Computed values

1. Ca2PtSi (Cmcm): r²SCAN density 5.75 g/cm³, energy above competing phases 66 meV/atom, cohesive energy 4.47 eV/atom, states at Fermi level 0.23 per eV per atom
2. NiTiW3O12 (R-3): HSE formation energy -2.2 eV per atom
3. Ba3MgAu4 (Cmcm), compare: mixture: BEEF-vdW formation energy in BEEF-vdW -0.757 eV per atom, spread of the formation energy over BEEF-vdW's ensemble 0.174 eV per atom, spread of the energy above the mixture of its competing phases 5 meV per atom, share of the ensemble in which it lies below the mixture of its competing phases 0.00 %
4. LiRhSeS (R3m): r²SCAN shear modulus 21 GPa, Young's modulus 55 GPa
5. VWO5 (001) (C2/m): r²SCAN+U+rVV10 ionization energy 7.2 eV
6. RbSm3Hf4Sb2Te2O24 (P-3): r²SCAN formation energy -2.7 eV per atom
7. Y5TaN6 (P63/mmc): r²SCAN surface energy of the lowest termination of the easiest face 2.10 J/m², work function of the lowest termination of the easiest face 3.35 eV
8. WC-type tantalum carbide (P-6m2): r²SCAN (remark: the magnetic order is undecided) largest atomic moment 0.26 μB, magnetisation 0.33 T, size of the spin polarisation at Fermi level 10 %, lead of parallel spins over the best other order 0.5 meV per magnetic atom
9. TaNb2C3 (I4/mmm): r²SCAN formation energy -0.7 eV per atom
10. hexagonal vanadium diboride (10-11): r²SCAN work function 4.7 eV; vs experimental value: VB2 (P6/mmm): work function 3.98 eV (extrapolated to 0 K from linear high-temperature dependence)
11. Zr2PTe2 (P-3m1): r²SCAN+rVV10 density 6.09 g/cm³, cohesive energy 5.39 eV/atom, states at Fermi level 0.326 per eV per atom
12. NaLu2AgO4 (P-3m1): r²SCAN+rVV10 density 7.95 g/cm³, energy above competing phases 13 meV/atom, cohesive energy 5.88 eV/atom